Calculated properties

- gaseous B(OEt), name: ethoxoboron: binary-encounter-Bethe (BEB) theory on G0W0 levels//ωB97X-D3(BJ) (remark: not checked against measurements) total electron-impact ionization cross section Q_ion(10 eV) 0.140 Å², total electron-impact ionization cross section Q_ion(12 eV) 0.502 Å², total electron-impact ionization cross section Q_ion(15 eV) 1.21 Å², total electron-impact ionization cross section Q_ion(20 eV) 3.02 Å², total electron-impact ionization cross section Q_ion(30 eV) 5.88 Å², total electron-impact ionization cross section Q_ion(50 eV) 8.34 Å²
- wurtzite AlN (P63mc), O on N's site next to Si on Al's site, charge -1, spin 1/2, about Cs symmetry, nucleus: O with 3 Al at 1.75 to 1.82 Å, part of the defect, 2.73 Å from the atom with the most spin: r2SCAN on HSE06 geometries quadrupolar coupling constant χ of oxygen-17 3.64 MHz, Voronoi atomic spin population ρ 0.018 electrons
- adsorbed CH2CH2OH on Ru(0001) bearing 1.3 preadsorbed 2,3-dimethylbutadiene (dmbd) molecules per nm², 1.59 nm² cell, dmbd: 2,3-dimethylbutadiene: optB88-vdW//rev-vdW-DF2 (remark: the same calculation in rev-vdW-DF2 missed its lab check on clean surfaces; the clean surface's cell may differ in width) change in adsorbate binding energy from the clean surface (positive = weakened, negative = strengthened) 0.13 eV
- In atom occupying an Zr site in amorphous Ru50Zr50, mean over sites: RPBE on r2SCAN geometries (remark: not checked against measurements; a learned potential made the glass; only 1 site gave a value) energy of substitution with In and Zr chemical potentials taken from the bulk elements 0.95 eV
- Zn4SeS3 (P-43m), substitutional boron on the selenium site (BSe), an ordered alloy: r2SCAN with HSE06 band edges (remark: a charge may not be stable; the host's gap may be too narrow) donor level (+1/0) above E_v 1.07 eV, donor level (+1/0) below E_c 1.96 eV, acceptor level (0/−1) above E_v 1.19 eV, acceptor level (0/−1) below E_c 1.84 eV
- palladium monosilicide (PdSi) (Pnma), MnP-type structure, axes b < a < c, in tension along [010], other stresses relaxed: r2SCAN meta-GGA true stress in tension at 1% strain 0.85 GPa, true stress in tension at 2.5% strain 2.26 GPa, true stress in tension at 5% strain 4.95 GPa, true stress in tension at 7.5% strain 7.39 GPa, true stress in tension at 10% strain 9.66 GPa, true stress in tension at 12.5% strain 12.0 GPa
- gold dialuminide (AuAl2) (Fm-3m), free-standing 0.8 nm thick (100) film, 5 atomic layers, both faces Al-terminated, 300 K, current along [001]: PBEsol + non-self-consistent spin-orbit coupling on rescaled r2SCAN geometries (remark: not checked against measurements) ballistic-limit G/W (chemical potential shift Δμ = -0.2 eV) 7.90 G₀/nm, ballistic-limit G/W (chemical potential shift Δμ = -0.1 eV) 8.79 G₀/nm, ballistic-limit G/W (chemical potential shift Δμ = +0.1 eV) 8.55 G₀/nm, ballistic-limit G/W (chemical potential shift Δμ = +0.2 eV) 8.39 G₀/nm
- amorphous In-Ga-Zn oxide (In:Ga:Zn = 2:3:1), Ga atom (bonded to 5 O; 3.18 Å from the defect) at an O vacancy with one H 6.0 Å away (charge -1; as H on metal; the missing O was bonded to 1 In and 2 Ga; the metals nearest to the vacant site are In at 2.0 Å, Zn at 2.3 Å, Ga at 2.5 Å, Ga at 3.0 Å and In at 3.1 Å): r2SCAN meta-GGA (remark: not checked against measurements; a learned potential made the glass; it may ionize in a larger cell; metals trap two of the electrons, and in HSE06 such forms are almost never as stable as charge +1; without the cell's charged background, about 0.2 eV higher per unit of positive charge; with the core hole its sign may differ) Ga 1s binding energy shift in the initial-state approximation, relative to the Ga mean in the pristine film -0.53 eV, initial-state Ga 1s core-level binding energy shift relative to the same atom in the defect-free structure 0.09 eV
- aqueous conversion of [Ba(C2H4NO2)(H2O)8]⁺ (capped square antiprismatic, singlet, ligand bound by 1 carboxyl O) to [Ba(C2H4NO2)(H2O)7]⁺ (dodecahedral, singlet, ligand bound by 1 carboxyl O), balanced by liquid water; ligand, in any protonation state: glycinate: LC-ωPBE-D3(BJ)/SMD//B3LYP-D4 with no outer waters (remark: not checked against measurements) change in standard Gibbs free energy at 25 °C -6.4 kJ mol⁻¹
- dimerized Ge(100)-(2×1) with one terminal Ge-H bond per dimer atom, etch step (*Ge)GeF3 → *GeF + GeF2(g) (GeF2 leaving; once the site has reacted with 2 HF), 1.28 nm² cell: r2SCAN+rVV10 ΔZPE‡ -0.04 eV
- H_i near the Al2O3/InAs(001) interface with In termination, 0.9 Å into the amorphous Al2O3 from interface 2, the lower cation-terminated (001) face of InAs against Al2O3, bonded to 1 O at charge +1, bonded to 1 Al at charge -1: r2SCAN meta-GGA (remark: one site in one model; one charge is only metastable; includes a wider rearrangement of the stack; not converged with the cell's size; its depth differs with its charge; the same calculation in HSE06 missed its lab check) (+1/-1) charge transition level above the VBM of InAs 1.24 eV
- Pt(MeCp)Me3 adsorbed on Si(111), with one CH3 on each top Si atom, coverage 0.87 per nm², intact: rev-vdW-DF2//r2SCAN+rVV10 (remark: not checked against measurements) adsorption energy E_ads (negative = exothermic) -0.42 eV
- Zr(C2H5)CpCl2 adsorbed on Al-terminated D023-ZrAl3(110): rev-vdW-DF2 (remark: a bond is so stretched that an adsorbate may be little more than its pieces) net adsorbate charge (Bader partitioning of the electron density) -1.17 e, ΔΦ (after minus before adsorption) at one adsorbate per 2.45 nm² -0.28 eV, ω_max of the adsorbate (harmonic) 3168 cm-1
- monoclinic zirconium oxide (P21/c), substitutional cobalt on the zirconium site (CoZr), charge +2, spin 5/2, about C1 symmetry, nucleus: Co with 6 O at 1.73 to 2.18 Å, part of the defect and with the most spin: HSE06 hybrid DFT (remark: transition-metal guests' couplings missed their lab check; a lower, rearranged state exists; the ground state is unsure; the orbital term is left out, and may be large) isotropic hyperfine coupling constant of ⁵⁹Co -52.5 MHz, axial hyperfine interaction constant b for Co-59 (A∥ = a + 2b) -24.6 MHz
- adsorbed H2O2 on Ir(111) (cyclopentadienyl precoverage 1.9 nm⁻²), 1.61 nm² cell: optB88-vdW//rev-vdW-DF2 (remark: the same calculation in rev-vdW-DF2 missed its lab check on clean surfaces; the layer has a lower arrangement that the search missed) E_ads (negative if bound) -0.69 eV
- GaN(0001) with a mixed termination of 75% Ga–NH2 and 25% Ga–NH3, after Cl replaces 8.6 × 10¹⁴ NH2 per cm², reaction NH2(surface) + HCl(g) → Cl(surface) + NH3(g), 1.05 nm² cell: HSE06//r2SCAN+rVV10 (remark: not checked against measurements; the polar slab has an unscreened field) mean energy change of the reaction on going from zero to this coverage -0.82 eV, mean reaction energy between 5.7 nm⁻² and this coverage -0.49 eV